Relaxed structures from a DFT study of interstitial C near the interface of SiO2 on the polar faces of 4H-SiC (model 3)

They can include metastable forms and reference structures, such as a clean host or a free molecule. Learned potentials proposed many of the starting structures, and made any amorphous part.

A periodic cell (C92H8O62Si119, charge -1, net moment 1 μB), relaxed in r2SCAN:
281
Lattice="11.0972 0 0 -0.4268 11.089 0 -0.2774 0.1456 26.3739" pbc="T T T"
C 4.115 4.479 0.605
C 3.281 7.458 0.571
C 0.025 0.059 0.729
C 8.029 0.79 0.664
C 5.044 1.528 0.735
C 1.931 2.197 0.722
C 10.12 3.016 0.739
C 7.132 3.765 0.679
C 1.151 5.216 0.743
C 6.312 6.705 0.748
C 5.511 9.645 0.672
C 9.3 5.969 0.781
C 0.345 8.183 0.774
C 8.516 8.979 0.806
C 2.506 10.413 0.858
Si 3.707 2.737 1.223
Si 9.767 1.263 1.275
Si 6.741 2.029 1.319
Si 0.718 3.498 1.35
Si 8.845 4.247 1.319
Si 5.842 4.979 1.297
Si 2.865 5.728 1.261
Si 8.029 7.204 1.327
Si 5.013 7.939 1.286
Si 2.055 8.672 1.331
Si 4.226 10.884 1.332
Si -0.1 6.463 1.355
Si 10.231 9.454 1.387
Si 7.178 10.18 1.353
Si 1.65 0.523 1.56
C 9.728 1.278 3.199
C 6.735 2.023 3.207
C 3.715 2.759 3.159
C 0.742 3.502 3.236
C 8.853 4.242 3.214
C 5.855 4.979 3.189
C 2.882 5.728 3.174
C -0.097 6.462 3.24
C 8.016 7.217 3.218
C 5.01 7.938 3.188
C 2.044 8.669 3.235
C 7.171 10.162 3.232
C 4.197 10.89 3.232
C 10.179 9.428 3.269
C 1.616 0.543 3.372
Si 8.443 2.513 3.837
Si 5.433 3.252 3.812
Si 2.456 3.999 3.824
Si 7.573 5.477 3.829
Si 4.581 6.215 3.822
Si 6.722 8.433 3.837
Si 6.314 0.298 3.86
Si 3.345 1.042 3.872
Si 0.316 1.787 3.891
Si 10.563 4.741 3.856
Si 1.61 6.951 3.856
Si 9.727 7.699 3.864
Si 3.747 9.169 3.851
Si 0.772 9.887 3.922
Si 8.883 10.651 3.861
C 8.438 2.512 5.737
C 5.439 3.253 5.716
C 2.46 3.998 5.731
C 7.574 5.474 5.729
C 4.584 6.214 5.724
C 6.72 8.426 5.736
C 6.308 0.294 5.75
C 3.326 1.042 5.765
C 0.321 1.783 5.777
C 10.569 4.74 5.752
C 1.61 6.949 5.755
C 9.718 7.694 5.76
C 3.738 9.168 5.752
C 0.762 9.9 5.803
C 8.869 10.645 5.758
Si 5.863 4.981 6.345
Si 1.61 0.55 6.396
Si 9.714 1.282 6.378
Si 6.724 2.022 6.351
Si 3.738 2.769 6.364
Si 0.755 3.511 6.379
Si 8.862 4.243 6.355
Si 2.884 5.719 6.369
Si -0.097 6.465 6.382
Si 8.006 7.199 6.362
Si 5.012 7.933 6.366
Si 2.039 8.668 6.401
Si 10.145 9.413 6.401
Si 7.158 10.146 6.369
Si 4.171 10.891 6.376
C 6.719 2.019 8.235
C 3.731 2.77 8.25
C 8.868 4.247 8.239
C 5.86 4.982 8.234
C 8.011 7.2 8.25
C 1.603 0.55 8.293
C 9.714 1.277 8.257
C 0.758 3.511 8.271
C 2.88 5.722 8.264
C -0.093 6.473 8.276
C 5.008 7.93 8.258
C 2.033 8.672 8.295
C 10.144 9.416 8.295
C 7.156 10.137 8.257
C 4.16 10.889 8.262
Si 7.153 3.752 8.839
Si 10.987 0.054 8.927
Si 8.006 0.78 8.863
Si 5.001 1.534 8.872
Si 2.036 2.279 8.916
Si 10.143 3.002 8.875
Si 4.15 4.487 8.888
Si 1.177 5.236 8.91
Si 9.296 5.977 8.882
Si 6.305 6.709 8.869
Si 3.303 7.436 8.92
Si 0.327 8.194 8.942
Si 8.442 8.914 8.917
Si 5.442 9.654 8.882
Si 2.454 10.399 8.913
C 7.996 0.769 10.736
C 7.155 3.754 10.704
C 6.311 6.711 10.749
C 10.978 0.061 10.837
C 4.989 1.532 10.757
C 2.038 2.286 10.824
C 10.141 2.992 10.756
C 4.141 4.488 10.784
C 1.17 5.24 10.812
C 9.311 5.98 10.769
C 3.292 7.431 10.832
C 8.45 8.905 10.828
C 5.437 9.647 10.768
C 2.448 10.403 10.809
C 0.33 8.207 10.865
Si 6.716 2.021 11.291
Si 8.871 4.244 11.322
Si 5.87 4.982 11.32
Si 1.599 0.557 11.437
Si 9.662 1.289 11.427
Si 0.732 3.513 11.413
Si 8.017 7.16 11.438
Si 5.018 7.916 11.392
Si 7.149 10.137 11.387
Si 4.164 10.889 11.39
Si 3.752 2.777 11.47
Si 2.866 5.7 11.476
Si -0.095 6.476 11.466
Si 2.043 8.694 11.491
Si 10.141 9.436 11.514
C 6.708 1.999 13.1
C 8.895 4.255 13.143
C 5.85 4.985 13.136
C 1.598 0.587 13.322
C 9.609 1.297 13.348
C 0.701 3.518 13.295
C 5.02 7.884 13.267
C 7.131 10.112 13.262
C 4.179 10.882 13.273
C 3.78 2.78 13.446
C 2.855 5.678 13.439
C -0.072 6.488 13.387
C 8.02 7.118 13.357
C 2.072 8.721 13.431
C 10.145 9.461 13.481
Si 6.311 0.333 13.767
Si 0.231 1.794 13.839
Si 6.734 8.354 13.842
Si 3.351 1.024 13.916
Si 8.274 2.653 13.881
Si 5.641 3.299 13.913
Si 10.504 4.758 13.888
Si 7.528 5.268 13.912
Si 4.624 6.14 13.864
Si 2.38 3.914 14.041
Si 1.639 6.995 14.038
Si 9.703 7.684 14.015
Si 3.845 9.162 13.964
Si 8.769 10.665 13.997
Si 0.795 9.993 14.065
C 7.153 3.72 15.125
O 6.412 0.533 15.387
O 3.411 0.839 15.542
O 0.087 1.862 15.455
O 10.213 4.822 15.523
O 4.827 5.949 15.48
H 9.687 7.647 15.499
O 6.692 8.255 15.471
O 4.21 9.142 15.601
O 8.441 10.687 15.635
O 2.045 3.636 15.681
O 1.753 7.195 15.68
O 0.996 10.241 15.715
H 7.161 3.717 16.21
Si 7.085 11.101 16.447
Si 1.008 2.644 16.521
Si 5.535 8.744 16.494
Si 2.385 0.162 16.592
Si 10.502 4.871 17.108
Si 4.689 6.049 17.075
Si 1.843 6.754 17.234
O 1.697 1.442 17.34
O 6.288 9.946 17.285
O 7.86 1.212 17.452
O -0.002 3.42 17.52
O 0.57 5.868 17.516
O 3.156 5.872 17.5
O 5.193 7.534 17.512
O 5.485 4.862 17.803
O 2.701 10.514 17.809
O 9.306 5.468 18.031
O 1.807 7.849 18.424
Si 7.549 1.66 18.95
O 6.986 3.171 19.021
Si 5.679 4.102 19.213
Si 9.604 6.252 19.449
O 10.485 7.632 19.429
Si 2.552 10.518 19.422
O 4.415 3.18 19.629
O 6.485 0.664 19.678
Si 0.887 8.205 19.725
O 8.95 1.609 19.757
O 1.126 9.819 19.836
O 3.801 9.604 19.92
O 3.032 0.928 20.046
O 8.149 6.66 20
O 5.943 5.22 20.351
O 10.396 5.165 20.371
O 5.866 7.88 20.482
Si 3.801 2.17 20.756
Si 6.743 6.558 20.78
Si 4.75 8.92 21.035
O 1.335 7.608 21.174
Si 6.234 0.591 21.295
Si 9.005 1.682 21.363
O 4.989 1.543 21.66
O 2.856 3.02 21.742
O 9.374 3.172 21.817
Si 10.314 4.478 21.833
O 5.542 10.15 21.753
O 10.072 0.632 21.943
O 7.559 1.234 21.965
O 3.801 8.075 22.02
O 2.753 5.656 22.076
Si 2.451 7.236 22.294
O 7.074 6.417 22.361
O 0.646 4.123 22.467
Si 2.252 4.219 22.632
O 9.585 5.535 22.787
O 8.744 9.618 23.231
Si 8.207 6.014 23.434
Si 9.468 11.058 23.4
O 2.017 7.536 23.861
O -0.163 11.101 24.051
O 2.676 4.147 24.205
O 8.657 7.286 24.298
O 8.998 0.807 24.435
Si 8.061 8.755 24.422
O 7.672 4.963 24.504
O 6.464 8.665 24.537
O 5.24 4.02 24.622
O 4.019 8.969 24.641
O 7.208 2.455 24.656
O 4.084 6.319 24.733
O 5.939 11.129 24.656
Si 3.191 7.648 25.042
O 2.947 11.221 25.025
Si 3.896 4.75 25.111
Si 7.58 0.995 25.186
Si 6.735 3.865 25.206
Si 5.346 9.704 25.183
Si 0.75 0.511 25.509
O 1.186 2.139 25.68
O 8.579 9.435 25.785
C 2.007 10.893 25.79
H 4.757 1.605 26.013
H 9.888 3.189 26.016
H 0.822 5.341 26.018
H 6.051 6.851 26.026
H 0.049 8.341 26.049
H 9.055 6.124 26.066

A periodic cell (C92H8O62Si119, charge -1, net moment 1 μB), relaxed in r2SCAN:
281
Lattice="11.0972 0 0 -0.4268 11.089 0 -0.2774 0.1456 26.3739" pbc="T T T"
C 7.981 0.782 0.636
C 4.126 4.475 0.642
C 5.032 1.516 0.749
C 1.985 2.118 0.726
C 10.13 2.999 0.702
C 7.154 3.78 0.68
C 1.194 5.205 0.731
C 0.467 8.213 0.714
C 5.484 9.615 0.722
C -0.008 0.039 0.758
C 9.332 5.981 0.777
C 6.31 6.705 0.778
C 3.304 7.477 0.776
C 8.51 8.968 0.815
C 2.491 10.396 1.099
Si 9.734 1.252 1.246
Si 6.736 2.039 1.317
Si 3.719 2.732 1.254
Si 0.748 3.466 1.277
Si 8.871 4.252 1.306
Si 5.85 4.978 1.313
Si 2.894 5.75 1.32
Si -0.044 6.485 1.305
Si 8.034 7.194 1.338
Si 4.996 7.918 1.355
Si 10.258 9.411 1.369
Si 7.159 10.166 1.358
Si 4.218 10.875 1.355
Si 2.104 8.652 1.504
Si 1.631 0.508 1.587
C 9.726 1.269 3.184
C 6.743 2.023 3.211
C 3.732 2.746 3.186
C 0.766 3.48 3.195
C 8.876 4.235 3.206
C 5.872 4.972 3.209
C 2.896 5.704 3.23
C -0.066 6.466 3.219
C 8.034 7.207 3.23
C 7.179 10.156 3.243
C 5.04 7.932 3.257
C 10.198 9.406 3.265
C 4.211 10.887 3.272
C 1.613 0.532 3.403
C 2.058 8.662 3.368
Si 8.454 2.508 3.83
Si 5.447 3.248 3.827
Si 2.469 3.982 3.836
Si 10.592 4.734 3.824
Si 7.592 5.468 3.833
Si 6.333 0.298 3.873
Si 3.349 1.032 3.894
Si 0.319 1.782 3.883
Si 4.599 6.206 3.856
Si 1.63 6.93 3.897
Si 9.748 7.684 3.864
Si 6.745 8.424 3.862
Si 3.776 9.162 3.91
Si 8.895 10.638 3.852
Si 0.777 9.883 3.962
C 8.455 2.508 5.736
C 5.457 3.246 5.732
C 2.474 3.984 5.745
C 10.594 4.734 5.737
C 7.596 5.468 5.737
C 6.329 0.291 5.766
C 3.34 1.034 5.786
C 0.332 1.782 5.777
C 4.605 6.205 5.755
C 1.626 6.937 5.79
C 9.741 7.685 5.766
C 6.748 8.422 5.76
C 3.765 9.165 5.799
C 0.77 9.898 5.837
C 8.889 10.639 5.758
Si 8.886 4.238 6.348
Si 1.621 0.549 6.407
Si 9.73 1.277 6.376
Si 6.745 2.019 6.357
Si 3.755 2.762 6.374
Si 0.77 3.505 6.379
Si 5.885 4.974 6.356
Si 2.903 5.706 6.384
Si -0.079 6.454 6.389
Si 8.03 7.192 6.369
Si 5.039 7.926 6.386
Si 2.056 8.662 6.418
Si 10.158 9.407 6.412
Si 7.181 10.142 6.378
Si 4.192 10.89 6.395
C 6.741 2.015 8.243
C 8.892 4.241 8.238
C 5.884 4.977 8.245
C 1.619 0.55 8.305
C 9.733 1.272 8.259
C 3.752 2.765 8.259
C 0.776 3.505 8.275
C 2.901 5.714 8.277
C -0.076 6.466 8.284
C 8.033 7.194 8.258
C 5.032 7.925 8.275
C 2.051 8.669 8.309
C 10.159 9.411 8.308
C 7.178 10.134 8.268
C 4.182 10.889 8.278
Si 7.177 3.747 8.84
Si -0.093 0.05 8.932
Si 8.027 0.776 8.867
Si 5.023 1.532 8.879
Si 2.057 2.277 8.92
Si 10.163 2.996 8.875
Si 4.173 4.481 8.89
Si 1.196 5.23 8.912
Si 9.316 5.97 8.883
Si 6.329 6.704 8.875
Si 3.325 7.431 8.925
Si 0.345 8.188 8.946
Si 8.461 8.907 8.926
Si 5.464 9.652 8.89
Si 2.474 10.398 8.919
C 8.019 0.765 10.742
C 7.18 3.75 10.706
C -0.099 0.059 10.846
C 5.012 1.532 10.763
C 2.06 2.285 10.832
C 10.163 2.987 10.758
C 4.165 4.483 10.783
C 1.19 5.235 10.812
C 9.33 5.976 10.77
C 6.335 6.709 10.755
C 3.316 7.428 10.834
C 8.471 8.899 10.843
C 5.46 9.648 10.775
C 2.471 10.405 10.813
C 0.35 8.204 10.868
Si 6.739 2.018 11.289
Si 8.896 4.241 11.317
Si 5.892 4.98 11.312
Si 1.622 0.556 11.441
Si 9.683 1.288 11.431
Si 0.754 3.511 11.414
Si 8.039 7.153 11.443
Si 5.04 7.917 11.39
Si 7.171 10.134 11.393
Si 4.187 10.888 11.393
Si 3.777 2.776 11.469
Si 2.888 5.694 11.465
Si -0.076 6.471 11.458
Si 2.066 8.695 11.486
Si 10.165 9.432 11.519
C 6.732 1.999 13.1
C 8.92 4.254 13.141
C 5.872 4.988 13.13
C 1.623 0.589 13.325
C 0.724 3.518 13.296
C 5.045 7.888 13.262
C 7.156 10.112 13.268
C 4.205 10.884 13.275
C 9.629 1.3 13.358
C 3.808 2.783 13.449
C 2.881 5.672 13.415
C -0.054 6.483 13.372
C 8.042 7.111 13.374
C 2.097 8.723 13.416
C 10.171 9.46 13.486
Si 6.337 0.334 13.774
Si 0.256 1.794 13.846
Si 4.642 6.149 13.847
Si 3.377 1.027 13.916
Si 8.299 2.654 13.868
Si 5.662 3.303 13.896
Si 10.528 4.758 13.892
Si 7.551 5.267 13.89
Si 6.755 8.356 13.851
Si 2.405 3.915 14.04
Si 1.661 6.989 13.99
Si 9.733 7.682 14.02
Si 3.869 9.163 13.961
Si 8.794 10.662 14.004
Si 0.826 9.991 14.068
C 7.177 3.731 15.117
O 6.454 0.555 15.39
O 3.446 0.852 15.539
O 0.109 1.864 15.459
O 10.23 4.827 15.525
O 4.845 5.986 15.459
H 9.729 7.643 15.503
O 6.717 8.267 15.477
O 1.769 7.168 15.614
O 4.238 9.151 15.596
O 8.472 10.682 15.639
O 2.071 3.636 15.677
O 1.045 10.238 15.713
H 7.18 3.727 16.203
Si 1.037 2.641 16.524
Si 5.561 8.765 16.5
Si 7.124 11.119 16.455
Si 2.432 0.161 16.593
Si 10.538 4.875 17.113
Si 4.706 6.078 17.053
Si 1.865 6.77 17.166
O 1.727 1.436 17.334
O 6.314 9.969 17.287
O 7.933 1.238 17.435
O 0.028 3.42 17.518
O 0.621 5.862 17.498
O 3.178 5.907 17.482
O 5.223 7.551 17.512
O 5.491 4.859 17.723
O 2.782 10.53 17.793
O 9.362 5.485 18.046
O 1.802 7.973 18.22
Si 7.61 1.747 18.915
O 7.025 3.247 18.938
Si 5.704 4.147 19.153
O 10.579 7.645 19.419
Si 2.647 10.533 19.41
Si 9.701 6.264 19.464
O 6.538 0.755 19.631
O 4.458 3.214 19.594
Si 1.006 8.201 19.622
O 9.006 1.773 19.73
O 1.246 9.803 19.845
O 3.94 9.677 19.904
O 3.055 0.963 19.98
O 8.257 6.65 20.049
O 5.955 5.31 20.237
O 10.511 5.173 20.361
O 6.055 7.968 20.483
Si 3.803 2.207 20.7
Si 6.817 6.57 20.767
O 1.657 7.441 20.878
Si 4.915 8.999 21.016
Si 6.271 0.715 21.247
Si 9.024 1.801 21.342
O 4.954 1.554 21.626
O 2.832 3.045 21.664
O 5.698 10.258 21.712
O 9.858 0.543 21.884
O 7.502 1.557 21.875
O 9.6 3.194 21.881
Si 10.449 4.568 21.861
O 3.996 8.124 21.99
O 3.026 5.659 22.105
Si 2.639 7.248 22.167
O 7.074 6.273 22.342
O 0.782 4.33 22.538
Si 2.398 4.266 22.633
O 9.653 5.658 22.737
O 8.631 9.578 23.279
Si 8.228 5.927 23.415
Si 9.227 11.088 23.389
O 1.934 7.709 23.519
O -0.04 0.335 24.075
O 2.864 4.021 24.179
O 8.61 0.837 24.278
O 7.921 4.691 24.399
O 8.426 7.213 24.353
Si 7.885 8.713 24.434
O 6.271 8.655 24.515
O 6.692 2.425 24.719
O 5.372 4.658 24.663
O 5.645 11.1 24.719
O 3.682 9.129 24.813
O 3.496 6.451 24.874
H 0.029 8.208 24.871
Si 2.602 7.864 25.123
Si 7.289 0.998 25.171
Si 6.719 3.95 25.197
Si 3.844 4.92 25.152
Si 5.143 9.632 25.233
O 1.045 9.945 25.349
Si 0.646 0.254 25.525
C 0.745 8.546 25.624
O 1.529 1.681 25.724
O 8.461 9.403 25.773
H 4.728 1.617 26.027
H 9.856 3.172 25.975
H 0.914 5.358 26.004
H 9.059 6.135 26.061
H 6.004 6.868 26.056

A periodic cell (C92H8O62Si119, charge +2), relaxed in r2SCAN:
281
Lattice="11.0972 0 0 -0.4268 11.089 0 -0.2774 0.1456 26.3739" pbc="T T T"
C 4.108 4.485 0.6
C 3.276 7.47 0.565
C 8.019 0.789 0.662
C 5.026 1.526 0.713
C 1.927 2.193 0.739
C 10.114 3.016 0.729
C 7.123 3.761 0.669
C 1.146 5.22 0.731
C 6.302 6.702 0.744
C 5.506 9.641 0.667
C 0.002 0.057 0.754
C 9.29 5.968 0.773
C 0.325 8.184 0.752
C 8.502 8.975 0.793
C 2.487 10.44 0.8
Si 3.711 2.76 1.232
Si 9.734 1.279 1.288
Si 6.737 2.037 1.312
Si 0.698 3.518 1.347
Si 8.831 4.25 1.311
Si 5.838 4.977 1.292
Si 2.859 5.731 1.257
Si -0.116 6.459 1.346
Si 8.016 7.199 1.325
Si 5.009 7.933 1.287
Si 2.029 8.652 1.31
Si 4.254 10.893 1.326
Si 10.206 9.435 1.394
Si 7.174 10.185 1.356
Si 1.604 0.542 1.59
C 9.721 1.279 3.201
C 6.726 2.023 3.199
C 3.711 2.759 3.157
C 0.739 3.501 3.226
C 8.847 4.242 3.207
C 5.85 4.979 3.184
C 2.878 5.73 3.167
C -0.102 6.465 3.23
C 8.009 7.217 3.213
C 5.005 7.939 3.185
C 2.039 8.682 3.207
C 7.163 10.161 3.229
C 4.182 10.891 3.213
C 10.171 9.426 3.266
C 1.615 0.539 3.378
Si 8.434 2.519 3.839
Si 5.431 3.259 3.815
Si 2.452 4.005 3.826
Si 7.567 5.478 3.829
Si 4.578 6.215 3.822
Si 1.606 6.951 3.845
Si 6.718 8.431 3.838
Si 3.743 9.166 3.849
Si 6.314 0.304 3.856
Si 3.343 1.05 3.881
Si 0.306 1.794 3.898
Si 10.554 4.745 3.854
Si 9.715 7.695 3.866
Si 0.763 9.884 3.925
Si 8.873 10.652 3.868
C 6.301 0.295 5.741
C 8.434 2.514 5.733
C 5.436 3.255 5.714
C 2.457 4.001 5.727
C 10.567 4.742 5.745
C 7.571 5.476 5.726
C 4.581 6.216 5.719
C 1.607 6.957 5.742
C 6.716 8.427 5.733
C 3.733 9.171 5.743
C 3.323 1.044 5.763
C 0.319 1.785 5.775
C 9.713 7.695 5.757
C 0.758 9.9 5.799
C 8.865 10.646 5.757
Si 5.86 4.983 6.346
Si 1.607 0.55 6.401
Si 9.709 1.283 6.381
Si 6.72 2.022 6.351
Si 3.736 2.772 6.367
Si 0.753 3.513 6.381
Si 8.858 4.245 6.356
Si 2.883 5.722 6.368
Si -0.099 6.467 6.38
Si 8.002 7.199 6.363
Si 5.009 7.933 6.366
Si 2.038 8.668 6.403
Si 10.14 9.412 6.406
Si 7.153 10.143 6.37
Si 4.168 10.89 6.378
C 6.714 2.019 8.231
C 3.726 2.772 8.248
C 8.865 4.25 8.236
C 5.855 4.986 8.232
C 8.007 7.203 8.247
C 1.598 0.553 8.293
C 9.71 1.279 8.255
C 0.754 3.513 8.27
C 2.874 5.725 8.259
C -0.096 6.476 8.272
C 5.003 7.933 8.254
C 2.028 8.675 8.291
C 10.139 9.419 8.296
C 7.15 10.139 8.255
C 4.156 10.891 8.259
Si 7.15 3.751 8.839
Si 10.984 0.055 8.934
Si 8.003 0.779 8.866
Si 4.998 1.533 8.874
Si 2.034 2.28 8.922
Si 10.141 3.001 8.879
Si 4.146 4.487 8.89
Si 1.175 5.237 8.915
Si 9.295 5.979 8.884
Si 6.303 6.71 8.871
Si 3.301 7.436 8.924
Si 0.325 8.194 8.948
Si 8.439 8.912 8.923
Si 5.439 9.653 8.886
Si 2.452 10.399 8.919
C 7.991 0.769 10.735
C 7.149 3.756 10.699
C 6.306 6.716 10.747
C 10.971 0.066 10.842
C 4.981 1.536 10.756
C 2.033 2.29 10.827
C 10.137 2.993 10.756
C 4.133 4.491 10.782
C 1.164 5.244 10.813
C 9.308 5.985 10.768
C 3.286 7.434 10.831
C 8.445 8.905 10.834
C 5.43 9.65 10.768
C 2.442 10.408 10.809
C 0.325 8.211 10.866
Si 6.707 2.026 11.293
Si 8.864 4.252 11.32
Si 5.859 4.99 11.318
Si 9.651 1.296 11.44
Si 0.725 3.521 11.424
Si 8.008 7.163 11.449
Si 5.007 7.922 11.402
Si 7.138 10.14 11.397
Si 4.155 10.894 11.399
Si 1.592 0.564 11.451
Si 3.747 2.784 11.48
Si 2.857 5.707 11.488
Si -0.1 6.483 11.478
Si 2.035 8.702 11.503
Si 10.134 9.441 11.529
C 6.704 1.999 13.099
C 8.894 4.255 13.138
C 5.846 4.989 13.13
C 1.593 0.593 13.328
C 0.696 3.522 13.298
C 5.015 7.882 13.27
C 7.127 10.109 13.266
C 4.176 10.885 13.275
C 9.6 1.301 13.359
C 2.853 5.68 13.441
C -0.073 6.491 13.394
C 8.017 7.111 13.372
C 2.068 8.728 13.43
C 3.781 2.784 13.453
C 10.142 9.464 13.484
Si 6.306 0.335 13.782
Si 3.346 1.028 13.932
Si 0.225 1.802 13.86
Si 8.265 2.663 13.879
Si 5.634 3.305 13.906
Si 10.497 4.764 13.906
Si 7.521 5.27 13.901
Si 4.619 6.142 13.883
Si 6.723 8.355 13.863
Si 9.702 7.689 14.036
Si 3.84 9.166 13.977
Si 8.76 10.666 14.017
Si 2.374 3.92 14.059
Si 1.641 7.005 14.053
Si 0.793 10 14.083
C 7.148 3.736 15.122
O 6.421 0.552 15.391
O 3.41 0.841 15.549
O 0.076 1.876 15.468
O 10.175 4.816 15.525
O 4.843 5.932 15.487
H 9.687 7.658 15.516
O 6.682 8.249 15.483
O 4.209 9.15 15.602
O 8.433 10.681 15.643
O 2.038 3.639 15.683
O 1.78 7.217 15.68
O 0.997 10.249 15.721
H 7.153 3.73 16.208
Si 1.003 2.651 16.541
Si 5.525 8.744 16.513
Si 7.081 11.104 16.465
Si 2.387 0.166 16.611
Si 10.487 4.883 17.115
Si 4.686 6.037 17.09
Si 1.849 6.758 17.238
O 1.695 1.448 17.348
O 6.276 9.951 17.29
O 7.866 1.221 17.453
O -0.002 3.439 17.528
O 3.148 5.848 17.484
O 0.551 5.899 17.47
O 5.172 7.531 17.516
O 5.495 4.861 17.816
O 2.708 10.517 17.818
O 9.297 5.479 18.038
O 1.826 7.841 18.435
Si 7.566 1.663 18.957
O 7.012 3.175 19.031
Si 5.701 4.101 19.229
O 10.497 7.637 19.427
Si 2.566 10.519 19.435
Si 9.608 6.264 19.454
O 4.44 3.175 19.643
O 6.508 0.664 19.686
Si 0.896 8.208 19.726
O 8.974 1.593 19.754
O 1.142 9.818 19.847
O 3.816 9.601 19.923
O 8.161 6.675 20.017
O 3.057 0.925 20.066
O 5.964 5.215 20.369
O 10.403 5.171 20.37
O 5.866 7.873 20.492
Si 3.834 2.165 20.769
Si 6.755 6.56 20.788
Si 4.761 8.92 21.04
O 1.34 7.604 21.179
Si 6.261 0.581 21.3
Si 9.032 1.673 21.355
O 5.024 1.541 21.679
O 2.896 3.013 21.77
O 9.392 3.161 21.816
Si 10.33 4.468 21.82
O 5.556 10.144 21.769
O 10.117 0.639 21.959
O 7.602 1.194 21.981
O 3.807 8.092 22.044
O 2.776 5.661 22.099
Si 2.461 7.241 22.285
O 7.093 6.431 22.375
O 0.663 4.111 22.456
Si 2.264 4.218 22.623
O 9.605 5.507 22.803
O 8.723 9.609 23.223
Si 8.229 6.003 23.426
Si 9.458 11.036 23.379
O 2.029 7.546 23.869
O -0.169 11.016 24.084
O 2.661 4.149 24.218
O 8.701 7.267 24.308
Si 8.081 8.722 24.413
O 9.042 0.796 24.465
O 7.67 4.971 24.513
O 5.232 3.992 24.626
O 6.483 8.608 24.553
O 7.216 2.443 24.653
O 4.113 6.32 24.745
O 4.021 8.995 24.674
O 5.964 11.099 24.662
O 2.791 11.165 24.874
Si 3.209 7.639 25.021
Si 3.896 4.747 25.095
Si 7.598 0.988 25.173
Si 6.737 3.861 25.185
Si 5.396 9.662 25.175
Si 0.623 0.505 25.525
O 1.251 2.051 25.717
O 8.578 9.431 25.781
C 2.021 10.919 25.763
H 4.779 1.629 25.99
H 9.869 3.189 26.004
H 0.817 5.347 26.005
H 6.046 6.842 26.023
H 0.011 8.325 26.028
H 9.039 6.126 26.058
